Computed values

formula & case & method & remark & N–H distance in the transition state, breaking bond [Å] & TS imaginary mode frequency with a frozen slab (absolute value) [cm-1] & net atomic Bader charges summed over the adsorbate in the transition state [e] & ZPE difference between transition state and initial state [eV] \\
\hline
N$_2$H$_4$* dissociation to NH$_2$NH* and H* on the Ru(0001) surface at a Cp precoverage of 1.3 nm⁻² & 1.59 nm² cell & rev-vdW-DF2 & - & 1.49 & 1127 & -0.22 & -0.24 \\
the reaction MoO2(NH3)Br2* → MoO2(NH2)Br2* + H* on Mo/N-terminated β-Mo2N(001) & - & rev-vdW-DF2 & a much lower path may exist & 1.34 & 1136 & -1.41 & -0.18 \\
decomposition of chemisorbed or physisorbed Ti(NH)I$_2$ to surface-bound TiNI$_2$ and H on N/Ti-terminated TiN(100) & - & rev-vdW-DF2 & - & 1.36 & 1416 & -0.38 & -0.11 \\
the reaction N2H4* → NH2NH* + H* on Mo(110) precovered with 12.5 NH per nm² & 1.12 nm² cell & rev-vdW-DF2 & the barrier may be too high, as the path starts above the reactants' lowest state & 1.41 & 1288 & -0.40 & -0.21 \\
elementary step NH$_2$NH* → NHNH* + H* on F-covered Ir(111) with 13.6 preadsorbed F atoms per nm² & 1.03 nm² cell & rev-vdW-DF2 & the barrier may be too high, as the path starts above the reactants' lowest state & 1.51 & 887 & 0.56 & -0.19 \\
TaN(10-11) surface reaction Ta(NH$_3$)I* → Ta(NH$_2$)I* + H* (ε phase, N-terminated slab) & - & rev-vdW-DF2 & the barrier may be too low, as DFT didn't follow the whole path & 1.33 & 1235 & 0.49 & -0.18 \\